* Cu7LaO12 (Im-3): DFT-LDA theoretical E_g 0.00 eV
* C18Br6 (Fdd2), at 3 GPa: rVV10 theoretical E_g 1.19 eV